Relaxed structures from a DFT study of these cases:
- atomic O on the Al/Rh-terminated RhAl(110) surface; 1.3 O atoms/nm²
- subsurface interstitial O under the Al/Rh-terminated RhAl(110) surface; 1.3 O atoms/nm²
- inward diffusion of O at the Al/Rh-terminated RhAl(110) surface; 1.3 O atoms/nm²
- outward diffusion of O at the Al/Rh-terminated RhAl(110) surface; 1.3 O atoms/nm²
- the transition state for diffusion of O into the Al/Rh-terminated RhAl(110) surface; 1.3 O atoms/nm²

They can include metastable forms, forms that only their symmetry keeps from distorting, and reference structures, such as a clean host or a free molecule. Many lattices were held, and may come from another functional. Learned potentials proposed many of the starting structures, and made any amorphous part.

A slab (36 Al, 1 O and 36 Rh atoms), relaxed in rev-vdW-DF2 with the first 24 atoms held:
73
Lattice="8.9631 0 0 -2.9877 8.4505 0 0 0 24.1" pbc="T T F"
Rh 4.482 0 5.5
Al 1.992 0.704 5.5
Rh -0.498 1.408 5.5
Al 5.975 2.113 5.5
Rh 3.486 2.817 5.5
Al 0.996 3.521 5.5
Rh -1.494 4.225 5.5
Al 4.979 4.929 5.5
Rh 2.49 5.634 5.5
Al 0 6.338 5.5
Rh -2.49 7.042 5.5
Al 3.984 7.746 5.5
Al 0 0 7.613
Rh 6.473 0.704 7.613
Al 3.984 1.408 7.613
Rh 1.494 2.113 7.613
Al -0.996 2.817 7.613
Rh 5.477 3.521 7.613
Al 2.988 4.225 7.613
Rh 0.498 4.929 7.613
Al -1.992 5.634 7.613
Rh 4.482 6.338 7.613
Al 1.992 7.042 7.613
Rh -0.498 7.746 7.613
Rh 4.485 0 9.723
Al 1.992 0.704 9.711
Rh 8.462 1.407 9.716
Al 5.977 2.113 9.712
Rh 3.486 2.817 9.72
Al 0.995 3.521 9.712
Rh -1.491 4.227 9.716
Al 4.98 4.93 9.71
Rh 2.487 5.633 9.723
Al 0 6.338 9.714
Rh -2.49 7.042 9.719
Al 3.983 7.746 9.714
Al -0.001 0 11.84
Rh 6.477 0.706 11.826
Al 3.984 1.411 11.838
Rh 1.486 2.109 11.809
Al -0.996 2.817 11.841
Rh 5.486 3.524 11.809
Al 2.988 4.222 11.838
Rh 0.495 4.928 11.826
Al -1.991 5.634 11.84
Rh 4.482 6.336 11.818
Rh -0.498 7.748 11.818
Al 1.992 7.042 11.851
Rh 4.478 0.006 13.909
Rh 8.463 1.406 13.905
Rh 3.486 2.817 13.887
Rh -1.491 4.228 13.905
Rh 2.494 5.627 13.908
Rh -2.49 7.042 13.901
Al 1.995 0.707 13.961
Al 5.969 2.114 13.964
Al 1.003 3.519 13.964
Al 4.977 4.926 13.961
Al 0.005 6.341 13.964
Al 3.979 7.743 13.965
Rh 1.392 2.071 15.949
Rh 5.579 3.563 15.949
Rh 6.46 0.701 15.956
Rh 0.512 4.932 15.956
Rh 4.48 6.329 15.958
Rh -0.496 7.755 15.958
Al 1.992 7.042 16.145
Al 3.995 1.39 16.186
Al -0.997 2.817 16.154
Al 2.976 4.242 16.186
Al -1.965 5.653 16.155
Al 5.949 8.431 16.156
O 3.498 2.821 17.161

A slab (36 Al, 1 O and 36 Rh atoms), relaxed in rev-vdW-DF2 with the first 24 atoms held:
73
Lattice="8.9631 0 0 -2.9877 8.4505 0 0 0 24.1" pbc="T T F"
Rh 4.482 0 5.5
Al 1.992 0.704 5.5
Rh -0.498 1.408 5.5
Al 5.975 2.113 5.5
Rh 3.486 2.817 5.5
Al 0.996 3.521 5.5
Rh -1.494 4.225 5.5
Al 4.979 4.929 5.5
Rh 2.49 5.634 5.5
Al 0 6.338 5.5
Rh -2.49 7.042 5.5
Al 3.984 7.746 5.5
Al 0 0 7.613
Rh 6.473 0.704 7.613
Al 3.984 1.408 7.613
Rh 1.494 2.113 7.613
Al -0.996 2.817 7.613
Rh 5.477 3.521 7.613
Al 2.988 4.225 7.613
Rh 0.498 4.929 7.613
Al -1.992 5.634 7.613
Rh 4.482 6.338 7.613
Al 1.992 7.042 7.613
Rh -0.498 7.746 7.613
Rh 4.488 0.004 9.718
Al 1.995 0.706 9.718
Rh -0.498 1.409 9.725
Al 5.976 2.113 9.712
Rh 3.486 2.816 9.725
Al 0.993 3.519 9.718
Rh 7.463 4.221 9.718
Al 4.979 4.93 9.712
Rh 2.479 5.629 9.709
Al 0 6.338 9.715
Rh -2.479 7.047 9.709
Al 3.984 7.746 9.712
Al -0.001 0.003 11.835
Rh 6.471 0.714 11.831
Rh 1.494 2.113 11.835
Rh 5.48 3.51 11.831
Al 2.99 4.222 11.836
Rh 0.472 4.919 11.809
Al 6.969 5.628 11.832
Rh 4.482 6.338 11.771
Al 1.995 7.047 11.833
Rh -0.471 7.756 11.81
Al 3.983 1.408 11.859
Al -0.994 2.817 11.86
Rh 2.416 5.61 13.831
Rh -2.414 7.065 13.828
Rh -0.49 1.408 13.935
Rh 3.479 2.816 13.935
Rh -1.492 4.23 13.938
Rh 1.493 8.445 13.939
Al 1.992 0.698 13.991
Al 5.976 2.112 14.024
Al 0.997 3.527 13.991
Al 5.027 4.785 13.987
Al 0.001 6.338 13.993
Al 3.935 7.89 13.987
O 4.49 6.34 14.714
Rh 1.494 2.113 15.992
Rh 0.525 4.937 15.996
Rh -0.524 7.738 15.995
Rh 6.471 0.716 16.062
Rh 5.481 3.509 16.062
Al -0.004 0.016 16.25
Al 3.971 1.399 16.184
Al -0.982 2.825 16.184
Al 2.994 4.21 16.247
Al -1.98 5.617 16.244
Al 1.981 7.058 16.242
Rh 4.482 6.338 16.749

A slab (36 Al, 1 O and 36 Rh atoms), relaxed in rev-vdW-DF2 with the first 24 atoms held:
73
Lattice="8.9631 0 0 -2.9877 8.4505 0 0 0 24.1" pbc="T T F"
Rh 4.482 0 5.5
Al 1.992 0.704 5.5
Rh -0.498 1.408 5.5
Al 5.975 2.113 5.5
Rh 3.486 2.817 5.5
Al 0.996 3.521 5.5
Rh -1.494 4.225 5.5
Al 4.979 4.929 5.5
Rh 2.49 5.634 5.5
Al 0 6.338 5.5
Rh -2.49 7.042 5.5
Al 3.984 7.746 5.5
Al 0 0 7.613
Rh 6.473 0.704 7.613
Al 3.984 1.408 7.613
Rh 1.494 2.113 7.613
Al -0.996 2.817 7.613
Rh 5.477 3.521 7.613
Al 2.988 4.225 7.613
Rh 0.498 4.929 7.613
Al -1.992 5.634 7.613
Rh 4.482 6.338 7.613
Al 1.992 7.042 7.613
Rh -0.498 7.746 7.613
Al 1.968 0.698 9.707
Rh -0.48 1.419 9.7
Al 5.977 2.113 9.715
Rh 3.475 2.823 9.724
Al 0.991 3.521 9.729
Rh -1.472 4.232 9.697
Al 4.977 4.945 9.708
Rh 2.479 5.629 9.731
Al -0.001 6.333 9.729
Rh -2.487 7.042 9.72
Al 3.993 7.732 9.711
Rh 1.488 8.438 9.725
Rh 6.567 0.622 11.749
Al 3.813 1.349 11.716
Rh 5.504 3.643 11.74
Rh 0.476 4.922 11.849
Al 6.955 5.641 11.85
Rh 4.455 6.328 11.848
Rh 1.465 2.113 11.861
Al 7.944 2.813 11.857
Al 2.968 4.222 11.889
Al 1.978 7.029 11.886
Rh -0.519 7.727 11.86
Al 5.973 8.432 11.852
O 4.966 1.777 12.965
Rh 8.436 1.379 13.928
Rh 7.423 4.227 13.927
Rh 6.433 7.025 13.935
Al 1.95 0.681 14.05
Al 0.914 3.509 14.047
Al 4.93 4.915 14.011
Rh 2.434 5.612 13.959
Al -0.056 6.302 14.043
Al 3.942 7.725 14.011
Rh 3.303 2.89 14.076
Rh 1.41 8.28 14.066
Al 6.111 2.153 14.236
Rh 4.423 6.315 16.016
Rh 6.41 0.642 16.071
Rh 1.384 2.069 16.073
Rh 5.391 3.524 16.069
Rh 0.414 4.896 16.05
Rh -0.602 7.707 16.066
Al 3.911 1.377 16.25
Al 2.889 4.216 16.238
Al 6.897 5.612 16.198
Al 1.912 6.983 16.236
Al 5.909 8.415 16.202
Al 7.907 2.793 16.291

A slab (36 Al, 1 O and 36 Rh atoms), relaxed in rev-vdW-DF2 with the first 24 atoms held:
73
Lattice="8.9631 0 0 -2.9877 8.4505 0 0 0 24.1" pbc="T T F"
Rh 4.482 0 5.5
Al 1.992 0.704 5.5
Rh -0.498 1.408 5.5
Al 5.975 2.113 5.5
Rh 3.486 2.817 5.5
Al 0.996 3.521 5.5
Rh -1.494 4.225 5.5
Al 4.979 4.929 5.5
Rh 2.49 5.634 5.5
Al 0 6.338 5.5
Rh -2.49 7.042 5.5
Al 3.984 7.746 5.5
Al 0 0 7.613
Rh 6.473 0.704 7.613
Al 3.984 1.408 7.613
Rh 1.494 2.113 7.613
Al -0.996 2.817 7.613
Rh 5.477 3.521 7.613
Al 2.988 4.225 7.613
Rh 0.498 4.929 7.613
Al -1.992 5.634 7.613
Rh 4.482 6.338 7.613
Al 1.992 7.042 7.613
Rh -0.498 7.746 7.613
Rh -2.489 7.042 9.531
Rh 4.498 0.007 9.719
Al 2.003 0.699 9.747
Rh -0.496 1.408 9.742
Al 5.977 2.112 9.742
Rh 3.486 2.817 9.743
Al 0.994 3.521 9.742
Rh 7.467 4.225 9.742
Al 4.969 4.935 9.747
Rh 2.474 5.627 9.719
Al 0.003 6.348 9.749
Al 3.981 7.736 9.749
O 6.471 7.041 11.711
Al -0.075 0.222 11.943
Rh 6.466 0.705 11.877
Al 4 1.413 11.894
Rh 1.509 2.12 11.876
Al -0.996 2.816 11.896
Rh 5.462 3.513 11.876
Al 2.971 4.22 11.894
Rh 0.505 4.928 11.877
Al 7.046 5.411 11.943
Rh 4.319 6.278 11.944
Al 1.992 7.042 11.899
Rh -0.337 7.805 11.943
Rh 4.528 0.016 14.014
Rh -0.499 1.423 14.013
Rh 3.485 2.817 13.971
Rh 7.47 4.21 14.013
Rh 2.443 5.617 14.014
Al 2.005 0.698 14.071
Al 5.974 2.113 14.054
Al 0.996 3.52 14.054
Al 4.966 4.935 14.071
Al -0.004 6.349 14.077
Al 3.987 7.734 14.077
Rh -2.49 7.042 14.183
Rh 6.494 0.713 16.072
Rh 1.497 2.113 16.058
Rh 5.474 3.52 16.058
Rh 0.477 4.92 16.072
Rh 4.435 6.317 16.104
Rh -0.451 7.767 16.104
Al 3.997 1.412 16.23
Al 2.974 4.221 16.23
Al 1.992 7.042 16.235
Al -0.997 2.816 16.279
Al 6.962 5.645 16.28
Al -2.978 8.439 16.28

A slab (36 Al, 1 O and 36 Rh atoms), relaxed in rev-vdW-DF2 with the first 24 atoms held:
73
Lattice="8.9631 0 0 -2.9877 8.4505 0 0 0 24.1" pbc="T T F"
Rh 4.482 0 5.5
Al 1.992 0.704 5.5
Rh -0.498 1.408 5.5
Al 5.975 2.113 5.5
Rh 3.486 2.817 5.5
Al 0.996 3.521 5.5
Rh -1.494 4.225 5.5
Al 4.979 4.929 5.5
Rh 2.49 5.634 5.5
Al 0 6.338 5.5
Rh -2.49 7.042 5.5
Al 3.984 7.746 5.5
Al 0 0 7.613
Rh 6.473 0.704 7.613
Al 3.984 1.408 7.613
Rh 1.494 2.113 7.613
Al -0.996 2.817 7.613
Rh 5.477 3.521 7.613
Al 2.988 4.225 7.613
Rh 0.498 4.929 7.613
Al -1.992 5.634 7.613
Rh 4.482 6.338 7.613
Al 1.992 7.042 7.613
Rh -0.498 7.746 7.613
Rh 4.481 0 9.714
Al 1.99 0.703 9.711
Rh -0.497 1.408 9.723
Al 5.976 2.11 9.714
Rh 3.485 2.817 9.718
Al 0.993 3.521 9.712
Rh 7.467 4.225 9.724
Al 4.979 4.929 9.712
Rh 2.491 5.634 9.716
Al -0.001 6.337 9.711
Rh 6.472 7.041 9.721
Al 3.984 7.748 9.714
Rh 6.471 0.704 11.82
Al 3.983 1.405 11.835
Rh 1.489 2.11 11.818
Rh 5.471 3.519 11.819
Al 2.98 4.222 11.838
Rh 0.497 4.93 11.818
Rh 4.481 6.337 11.815
Al 1.991 7.044 11.834
Rh -0.498 7.744 11.816
Al 7.957 2.823 11.853
Al 6.968 5.632 11.851
Al 5.973 8.439 11.853
Rh 4.49 0.004 13.896
Al 1.979 0.697 13.948
Rh 8.446 1.401 13.897
Rh 3.477 2.798 13.897
Al 0.981 3.513 13.949
Rh 7.443 4.234 13.931
Al 4.962 4.923 13.945
Rh 2.486 5.645 13.887
Rh 6.464 7.021 13.934
Al 5.964 2.121 13.986
Al -0.002 6.341 13.963
Al 3.982 7.733 13.984
Rh 0.501 4.912 15.941
Rh -0.478 7.786 15.946
Rh 6.476 0.705 15.975
Rh 1.453 2.082 15.954
Rh 5.329 3.552 15.994
Rh 4.383 6.222 15.993
Al 7.942 2.827 16.118
Al 2.873 4.164 16.131
Al 1.979 7.03 16.143
Al 5.958 8.418 16.119
Al 3.97 1.425 16.16
Al -1.794 5.719 16.318
O 5.791 5.219 17.281

A slab (36 Al, 1 O and 36 Rh atoms), relaxed in rev-vdW-DF2 with the first 24 atoms held:
73
Lattice="8.9631 0 0 -2.9877 8.4505 0 0 0 24.1" pbc="T T F"
Rh 4.482 0 5.5
Al 1.992 0.704 5.5
Rh -0.498 1.408 5.5
Al 5.975 2.113 5.5
Rh 3.486 2.817 5.5
Al 0.996 3.521 5.5
Rh -1.494 4.225 5.5
Al 4.979 4.929 5.5
Rh 2.49 5.634 5.5
Al 0 6.338 5.5
Rh -2.49 7.042 5.5
Al 3.984 7.746 5.5
Al 0 0 7.613
Rh 6.473 0.704 7.613
Al 3.984 1.408 7.613
Rh 1.494 2.113 7.613
Al -0.996 2.817 7.613
Rh 5.477 3.521 7.613
Al 2.988 4.225 7.613
Rh 0.498 4.929 7.613
Al -1.992 5.634 7.613
Rh 4.482 6.338 7.613
Al 1.992 7.042 7.613
Rh -0.498 7.746 7.613
Rh 4.484 0 9.722
Al 1.992 0.704 9.71
Rh 8.463 1.407 9.715
Al 5.976 2.112 9.712
Rh 3.486 2.817 9.72
Al 0.995 3.522 9.711
Rh -1.492 4.227 9.716
Al 4.98 4.93 9.711
Rh 2.488 5.634 9.723
Al 0.001 6.339 9.714
Rh -2.489 7.042 9.718
Al 3.983 7.746 9.714
Rh 6.473 0.705 11.82
Al 3.984 1.412 11.843
Rh 1.488 2.11 11.809
Al -0.996 2.818 11.837
Rh 5.484 3.524 11.812
Al 2.989 4.223 11.843
Rh 0.497 4.929 11.824
Al -1.989 5.634 11.839
Rh 4.484 6.337 11.819
Rh -0.497 7.749 11.819
Al 5.975 8.45 11.837
Al 1.993 7.043 11.854
Rh 4.478 0.008 13.911
Rh 8.455 1.403 13.888
Rh 3.49 2.819 13.901
Rh -1.485 4.23 13.904
Rh 2.497 5.627 13.911
Rh -2.486 7.044 13.901
Al 1.997 0.71 13.959
Al 5.973 2.117 13.963
Al 1.007 3.52 13.961
Al 4.983 4.929 13.96
Al 0.009 6.342 13.965
Al 3.979 7.743 13.964
Rh 1.373 2.064 15.941
Rh 5.589 3.57 15.947
Rh 6.46 0.702 15.953
Rh 0.522 4.93 15.959
Rh 4.48 6.328 15.955
Rh -0.492 7.763 15.961
Al 7.961 2.824 16.145
Al -1.957 5.654 16.148
Al 1.993 7.043 16.141
Al 3.973 1.412 16.209
Al 2.97 4.215 16.21
Al 5.945 8.424 16.152
O 3.782 2.925 17.183

A slab (36 Al, 1 O and 36 Rh atoms), relaxed in rev-vdW-DF2 with the first 24 atoms held:
73
Lattice="8.9631 0 0 -2.9877 8.4505 0 0 0 24.1" pbc="T T F"
Rh 4.482 0 5.5
Al 1.992 0.704 5.5
Rh -0.498 1.408 5.5
Al 5.975 2.113 5.5
Rh 3.486 2.817 5.5
Al 0.996 3.521 5.5
Rh -1.494 4.225 5.5
Al 4.979 4.929 5.5
Rh 2.49 5.634 5.5
Al 0 6.338 5.5
Rh -2.49 7.042 5.5
Al 3.984 7.746 5.5
Al 0 0 7.613
Rh 6.473 0.704 7.613
Al 3.984 1.408 7.613
Rh 1.494 2.113 7.613
Al -0.996 2.817 7.613
Rh 5.477 3.521 7.613
Al 2.988 4.225 7.613
Rh 0.498 4.929 7.613
Al -1.992 5.634 7.613
Rh 4.482 6.338 7.613
Al 1.992 7.042 7.613
Rh -0.498 7.746 7.613
Rh 4.489 0.003 9.718
Al 1.997 0.706 9.718
Rh -0.499 1.411 9.724
Al 5.974 2.112 9.715
Rh 3.486 2.818 9.726
Al 0.994 3.52 9.717
Rh 7.46 4.219 9.714
Al 4.979 4.93 9.713
Rh 2.481 5.629 9.713
Al 0.001 6.338 9.714
Rh -2.479 7.047 9.707
Al 3.984 7.746 9.713
Al 0 0.012 11.825
Rh 6.47 0.712 11.835
Rh 1.493 2.117 11.834
Rh 5.477 3.512 11.834
Al 2.989 4.229 11.843
Rh 0.471 4.916 11.803
Al 6.973 5.623 11.821
Rh 4.484 6.339 11.776
Al 1.997 7.041 11.841
Rh -0.466 7.757 11.806
Al 3.982 1.408 11.857
Al 7.965 2.816 11.863
Rh -2.394 7.074 13.791
Rh -0.495 1.401 13.936
Rh 3.475 2.815 13.933
Rh 7.462 4.234 13.939
Rh 2.41 5.606 13.858
Rh 1.49 8.447 13.939
Al 1.991 0.703 13.989
Al 5.975 2.113 14.024
Al 0.987 3.522 13.99
Al 5.001 4.797 13.991
Al -0.001 6.335 13.99
Al 3.922 7.866 13.991
O 4.699 6.415 14.727
Rh 1.489 2.115 15.992
Rh 0.512 4.932 15.998
Rh -0.534 7.735 15.99
Rh 6.464 0.71 16.06
Rh 5.472 3.509 16.06
Al 3.963 1.397 16.181
Al -0.993 2.821 16.182
Al 2.988 4.222 16.215
Al 1.981 7.047 16.211
Al -0.006 0.027 16.286
Al -1.978 5.611 16.282
Rh 4.463 6.333 16.747

A slab (36 Al, 1 O and 36 Rh atoms), relaxed in rev-vdW-DF2 with the first 24 atoms held:
73
Lattice="8.9631 0 0 -2.9877 8.4505 0 0 0 24.1" pbc="T T F"
Rh 4.482 0 5.5
Al 1.992 0.704 5.5
Rh -0.498 1.408 5.5
Al 5.975 2.113 5.5
Rh 3.486 2.817 5.5
Al 0.996 3.521 5.5
Rh -1.494 4.225 5.5
Al 4.979 4.929 5.5
Rh 2.49 5.634 5.5
Al 0 6.338 5.5
Rh -2.49 7.042 5.5
Al 3.984 7.746 5.5
Al 0 0 7.613
Rh 6.473 0.704 7.613
Al 3.984 1.408 7.613
Rh 1.494 2.113 7.613
Al -0.996 2.817 7.613
Rh 5.477 3.521 7.613
Al 2.988 4.225 7.613
Rh 0.498 4.929 7.613
Al -1.992 5.634 7.613
Rh 4.482 6.338 7.613
Al 1.992 7.042 7.613
Rh -0.498 7.746 7.613
Rh 4.484 0.002 9.715
Al 1.992 0.705 9.711
Rh 8.463 1.409 9.722
Al 5.976 2.114 9.714
Rh 3.485 2.817 9.718
Al 0.995 3.521 9.714
Rh -1.492 4.226 9.723
Al 4.98 4.929 9.711
Rh 2.488 5.633 9.716
Al 0.001 6.338 9.712
Rh -2.49 7.042 9.72
Al 3.983 7.747 9.712
Rh 6.474 0.706 11.821
Al 3.985 1.411 11.838
Rh 1.493 2.111 11.82
Rh 5.478 3.523 11.818
Al 2.986 4.226 11.839
Rh 0.501 4.932 11.825
Al -1.993 5.638 11.843
Rh 4.475 6.336 11.81
Al 1.993 7.042 11.838
Rh -0.49 7.751 11.809
Al -2.986 8.448 11.843
Al -0.996 2.818 11.854
Rh 4.493 0.007 13.889
Rh -0.491 1.402 13.913
Rh 3.485 2.817 13.9
Rh -1.498 4.235 13.911
Rh 2.484 5.631 13.904
Rh 6.469 7.042 13.896
Al 1.99 0.701 13.962
Al 5.983 2.118 13.965
Al 0.99 3.518 13.964
Al 4.979 4.931 13.958
Al -0.009 6.342 13.962
Al 3.989 7.746 13.961
Rh 4.382 6.296 15.94
Rh -0.373 7.797 15.942
Rh 6.492 0.709 15.954
Rh 1.494 2.103 15.962
Rh 5.484 3.535 15.956
Rh 0.479 4.931 15.958
Al -0.993 2.819 16.145
Al 2.962 4.214 16.147
Al 2.004 7.037 16.144
Al 0.015 0.014 16.212
Al 4.018 1.439 16.151
Al -1.965 5.639 16.213
O 6.2 6.947 17.173

A slab (36 Al, 1 O and 36 Rh atoms), relaxed in rev-vdW-DF2 with the first 24 atoms held:
73
Lattice="8.9631 0 0 -2.9877 8.4505 0 0 0 24.1" pbc="T T F"
Rh 4.482 0 5.5
Al 1.992 0.704 5.5
Rh -0.498 1.408 5.5
Al 5.975 2.113 5.5
Rh 3.486 2.817 5.5
Al 0.996 3.521 5.5
Rh -1.494 4.225 5.5
Al 4.979 4.929 5.5
Rh 2.49 5.634 5.5
Al 0 6.338 5.5
Rh -2.49 7.042 5.5
Al 3.984 7.746 5.5
Al 0 0 7.613
Rh 6.473 0.704 7.613
Al 3.984 1.408 7.613
Rh 1.494 2.113 7.613
Al -0.996 2.817 7.613
Rh 5.477 3.521 7.613
Al 2.988 4.225 7.613
Rh 0.498 4.929 7.613
Al -1.992 5.634 7.613
Rh 4.482 6.338 7.613
Al 1.992 7.042 7.613
Rh -0.498 7.746 7.613
Rh 4.483 0 9.716
Al 1.991 0.703 9.711
Rh 8.464 1.407 9.721
Al 5.976 2.115 9.713
Rh 3.485 2.816 9.715
Al 0.994 3.52 9.711
Rh -1.493 4.225 9.722
Al 4.98 4.927 9.714
Rh 2.489 5.633 9.718
Al -0.002 6.338 9.712
Rh 6.471 7.042 9.723
Al 3.983 7.746 9.712
Rh 6.474 0.704 11.815
Al 3.984 1.411 11.835
Rh 1.494 2.11 11.816
Rh 5.475 3.521 11.819
Al 2.987 4.221 11.835
Rh 0.493 4.927 11.817
Rh 4.475 6.335 11.819
Al 1.985 7.039 11.839
Rh -0.499 7.747 11.817
Al 7.964 2.806 11.852
Al 6.962 5.64 11.852
Al 5.972 8.449 11.851
Rh 4.479 0.012 13.887
Rh 8.457 1.388 13.935
Rh 3.495 2.821 13.896
Al 0.985 3.514 13.948
Rh 7.451 4.218 13.898
Rh 2.482 5.615 13.898
Rh 6.448 7.051 13.931
Al 3.966 7.74 13.946
Al 1.991 0.707 13.963
Al 5.974 2.101 13.985
Al 4.97 4.937 13.987
Al -0.014 6.331 13.95
Rh 1.514 2.152 15.947
Rh -0.494 7.73 15.943
Rh 6.375 0.589 15.994
Rh 5.483 3.523 15.977
Rh 0.459 4.9 15.955
Rh 4.335 6.368 15.995
Al 3.972 1.398 16.144
Al 7.951 2.786 16.121
Al 6.949 5.646 16.121
Al 1.878 6.981 16.133
Al 2.976 4.239 16.162
Al 0.194 0.084 16.313
O 4.797 8.036 17.284

A slab (36 Al, 1 O and 36 Rh atoms), relaxed in rev-vdW-DF2 with the first 24 atoms held:
73
Lattice="8.9631 0 0 -2.9877 8.4505 0 0 0 24.1" pbc="T T F"
Rh 4.482 0 5.5
Al 1.992 0.704 5.5
Rh -0.498 1.408 5.5
Al 5.975 2.113 5.5
Rh 3.486 2.817 5.5
Al 0.996 3.521 5.5
Rh -1.494 4.225 5.5
Al 4.979 4.929 5.5
Rh 2.49 5.634 5.5
Al 0 6.338 5.5
Rh -2.49 7.042 5.5
Al 3.984 7.746 5.5
Al 0 0 7.613
Rh 6.473 0.704 7.613
Al 3.984 1.408 7.613
Rh 1.494 2.113 7.613
Al -0.996 2.817 7.613
Rh 5.477 3.521 7.613
Al 2.988 4.225 7.613
Rh 0.498 4.929 7.613
Al -1.992 5.634 7.613
Rh 4.482 6.338 7.613
Al 1.992 7.042 7.613
Rh -0.498 7.746 7.613
Rh 4.529 0.015 9.658
Al 1.981 0.731 9.667
Rh 8.454 1.409 9.73
Al 5.971 2.114 9.727
Rh 3.476 2.83 9.73
Al 0.979 3.515 9.742
Rh 7.454 4.216 9.734
Al 4.972 4.936 9.737
Rh 2.486 5.619 9.732
Al 0.006 6.308 9.667
Rh 6.452 7.034 9.737
Al 3.986 7.736 9.732
Rh -0.343 7.801 11.554
Rh 6.459 0.701 11.842
Al 3.988 1.434 11.84
Rh 1.467 2.072 11.848
Rh 0.45 4.941 11.846
Al 7.95 2.811 11.894
Rh 5.45 3.517 11.857
Al 2.945 4.212 11.875
Al 6.94 5.631 11.885
Rh 4.474 6.327 11.877
Al 2.013 7.023 11.851
Al 5.944 8.43 11.882
O -1.1 7.53 13.418
Rh 4.453 0.004 13.911
Rh 3.411 2.779 13.942
Rh 2.399 5.602 13.944
Rh 8.396 1.354 13.964
Al 5.916 2.088 14.015
Al 0.905 3.485 14.021
Rh 7.383 4.222 13.967
Al 1.917 0.759 14.12
Al 4.85 4.856 14.062
Al -0.02 6.249 14.126
Al 3.84 7.724 14.062
Rh 6.127 6.917 14.275
Rh 6.39 0.698 16.047
Rh 5.393 3.46 16.032
Rh 1.387 2.087 16.072
Rh 0.409 4.88 16.074
Rh 4.261 6.268 16.145
Al 3.89 1.355 16.229
Al 7.877 2.785 16.237
Al 2.889 4.152 16.198
Al 1.849 7.051 16.224
Rh -0.599 7.721 16.179
Al 6.864 5.559 16.328
Al 5.845 8.44 16.335
